Computed values

Task: estimate the GGA-PBEsol result for a neutral Sc vacancy (site 2 of 2) in YScInN3 (P3m1) (36-atom cell).
Answer: mean outward shift of the defect site's first shell of neighbours 0.179 Å and largest shift of a host atom 0.191 Å

Task: estimate the GGA-PBEsol result for a neutral Cu-on-Al antisite in 2H-CuAlO2 (P63/mmc) (32-atom cell).
Answer: mean outward shift of the defect site's first shell of neighbours 0.083 Å and largest shift of a host atom 0.083 Å

Task: estimate the r²SCAN result for a neutral Sn vacancy (site 3 of 6) in Sn3Si2 (Cm) (30-atom cell).
Answer: mean outward shift of the defect site's first shell of neighbours -0.643 Å and largest shift of a host atom 2.223 Å

Task: estimate the r²SCAN result for a neutral vacancy on the hafnium sublattice in ordered Hf$_{0.25}$Zr$_{0.5}$Ti$_{0.25}$Si (Pm) (32-atom cell).
Answer: mean outward shift of the defect site's first shell of neighbours -0.072 Å and largest shift of a host atom 0.119 Å

Q: What does GGA-PBE give for a neutral germanium antisite on the silicon site (site 1 of 2) in ordered Ge$_{0.5}$Si$_{2.5}$N$_{4}$ (I-4) (28-atom cell)?
A: The mean outward shift of the defect site's first shell of neighbours is 0.093 Å and the largest shift of a host atom is 0.097 Å.

Task: estimate the GGA-PBE result for a neutral Y-on-Sc antisite (site 2 of 3) in YSc2N3 (P-3m1) (36-atom cell).
Answer: mean outward shift of the defect site's first shell of neighbours 0.068 Å and largest shift of a host atom 0.068 Å

Task: estimate the GGA-PBEsol result for a neutral vacancy on the molybdenum sublattice in MoN$_{2}$Ta (P-3m1) (36-atom cell).
Answer: mean outward shift of the defect site's first shell of neighbours 0.059 Å and largest shift of a host atom 0.154 Å

Task: estimate the LDA result for a neutral vacancy on the magnesium sublattice (site 1 of 2) in ordered MgSn$_{0.5}$Si$_{0.5}$N$_{2}$ (I-4) (32-atom cell).
Answer: mean outward shift of the defect site's first shell of neighbours 0.197 Å and largest shift of a host atom 0.198 Å

Q: What does rVV10 give for a neutral Sb vacancy (next to 6 Te) in GeSb2S2Te2 (R3m) (28-atom cell)?
A: The mean outward shift of the defect site's first shell of neighbours is -0.096 Å and the largest shift of a host atom is 0.377 Å.

Q: What does rev-vdW-DF2 give for a neutral molybdenum antisite on the tellurium site (next to 3 Mo) in MoTaTe$_{4}$ (P-6m2) (24-atom cell)?
A: The mean outward shift of the defect site's first shell of neighbours is -0.165 Å and the largest shift of a host atom is 0.171 Å.

Q: What does r²SCAN give for a neutral thorium antisite on the platinum site in Pt$_{2}$Th (Fd-3m) (24-atom cell)?
A: The mean outward shift of the defect site's first shell of neighbours is 0.037 Å and the largest shift of a host atom is 0.179 Å.

Q: What does GGA-PBEsol give for a neutral titanium antisite on the niobium site in MoNbSi$_{6}$Ti (P2) (36-atom cell)?
A: The mean outward shift of the defect site's first shell of neighbours is -0.022 Å and the largest shift of a host atom is 0.034 Å.

Q: What does r²SCAN give for a neutral Ge vacancy (site 3 of 3) in Ge3Si (P-6m2) (32-atom cell)?
A: The mean outward shift of the defect site's first shell of neighbours is -0.127 Å and the largest shift of a host atom is 0.222 Å.

Task: estimate the GGA-PBE result for a neutral vacancy on the titanium sublattice in titanium monosilicide (Cmmm) (32-atom cell).
Answer: mean outward shift of the defect site's first shell of neighbours -0.063 Å and largest shift of a host atom 0.142 Å

Q: What does GGA-PBE give for a neutral vacancy on the phosphorus sublattice (site 1 of 3) in AlAs$_{3}$Ga$_{5}$P$_{3}$ (Pm) (24-atom cell)?
A: The mean outward shift of the defect site's first shell of neighbours is -0.206 Å and the largest shift of a host atom is 0.468 Å.

Q: What does GGA-PBEsol give for a neutral vacancy on the nitrogen sublattice (next to 1 Ge and 2 Si) in GeN$_{2}$OSi (P2$_{1}$) (30-atom cell)?
A: The mean outward shift of the defect site's first shell of neighbours is -0.090 Å and the largest shift of a host atom is 0.336 Å.

Task: estimate the GGA-PBE result for a neutral vacancy on the nitrogen sublattice in MoN$_{2}$Nb (P-6m2) (36-atom cell).
Answer: mean outward shift of the defect site's first shell of neighbours -0.044 Å and largest shift of a host atom 0.086 Å

Task: estimate the GGA-PBEsol result for a neutral vacancy on the tantalum sublattice (site 2 of 2) in S$_{6}$SnTa$_{3}$ (P6$_{3}$/mcm) (40-atom cell).
Answer: mean outward shift of the defect site's first shell of neighbours 0.222 Å and largest shift of a host atom 0.465 Å

Q: What does GGA-PBE give for a neutral O vacancy (next to 1 P) in Sc2AsPO8 (I-4m2) (48-atom cell)?
A: The mean outward shift of the defect site's first shell of neighbours is -0.136 Å and the largest shift of a host atom is 0.139 Å.

Q: What does GGA-PBEsol give for a neutral arsenic antisite on the antimony site (next to 4 Ga) in AlAsGa$_{2}$Sb$_{2}$ (Imm2) (30-atom cell)?
A: The mean outward shift of the defect site's first shell of neighbours is -0.136 Å and the largest shift of a host atom is 0.148 Å.

Task: estimate the LDA result for a neutral vacancy on the zirconium sublattice in Ni$_{5}$Zr (F-43m) (24-atom cell).
Answer: mean outward shift of the defect site's first shell of neighbours -0.013 Å and largest shift of a host atom 0.025 Å

Task: estimate the GGA-PBE result for a neutral vacancy on the silicon sublattice (next to 3 Co and 6 Ti) in CoSiTi (P31m) (27-atom cell).
Answer: mean outward shift of the defect site's first shell of neighbours -0.112 Å and largest shift of a host atom 0.220 Å

Q: What does r²SCAN give for a neutral N vacancy (site 2 of 6) in ScInN2 (Pmm2) (24-atom cell)?
A: The mean outward shift of the defect site's first shell of neighbours is 0.046 Å and the largest shift of a host atom is 0.120 Å.

Task: estimate the GGA-PBEsol result for a neutral zirconium antisite on the hafnium site in ordered Hf$_{0.5}$Zr$_{0.5}$O$_{2}$ (P-4m2) (24-atom cell).
Answer: mean outward shift of the defect site's first shell of neighbours 0.022 Å and largest shift of a host atom 0.022 Å

Task: estimate the r²SCAN result for a neutral vacancy on the oxygen sublattice (site 3 of 3) in tantalum pentoxide (Pbam) (28-atom cell).
Answer: mean outward shift of the defect site's first shell of neighbours -0.247 Å and largest shift of a host atom 0.434 Å

Task: estimate the GGA-PBE result for a neutral vacancy on the copper sublattice in Cu$_{2}$FN (P-4m2) (32-atom cell).
Answer: mean outward shift of the defect site's first shell of neighbours 0.068 Å and largest shift of a host atom 0.293 Å

Q: What does GGA-PBE give for a neutral vacancy on the oxygen sublattice (site 4 of 6) in zinc metasilicate (Cm) (40-atom cell) (remark: doubtful: the cells may differ in a second way, such as a distortion that only some of them made, so their differences needn't come from the stated change)?
A: The mean outward shift of the defect site's first shell of neighbours is -0.212 Å and the largest shift of a host atom is 0.379 Å.

Task: estimate the PBE+D3(BJ) result for a neutral molybdenum antisite on the tungsten site (next to 4 S and 2 Se) in ordered W$_{0.5}$Mo$_{0.5}$SSe (Pm) (24-atom cell).
Answer: mean outward shift of the defect site's first shell of neighbours -0.002 Å and largest shift of a host atom 0.006 Å

Task: estimate the GGA-PBEsol result for a neutral aluminum antisite on the indium site in AlInO$_{3}$ (C2/m) (30-atom cell).
Answer: mean outward shift of the defect site's first shell of neighbours -0.179 Å and largest shift of a host atom 0.243 Å

Task: estimate the r²SCAN result for a neutral vacancy on the niobium sublattice (next to 2 As and 4 P) in ordered NbAs$_{0.5}$P$_{0.5}$ (Imm2) (36-atom cell).
Answer: mean outward shift of the defect site's first shell of neighbours -0.003 Å and largest shift of a host atom 0.083 Å

Q: What does PBE+D3(BJ) give for a neutral vacancy on the sulfur sublattice (3-fold site) in antimony trisulfide (R-3m) (under -0.5% of biaxial strain in the (0001) plane, 35-atom cell)?
A: The mean outward shift of the defect site's first shell of neighbours is -0.126 Å and the largest shift of a host atom is 0.146 Å.

Q: What does GGA-PBE give for a neutral vacancy on the oxygen sublattice (site 3 of 5) in silica (C2) (24-atom cell)?
A: The mean outward shift of the defect site's first shell of neighbours is -0.212 Å and the largest shift of a host atom is 0.387 Å.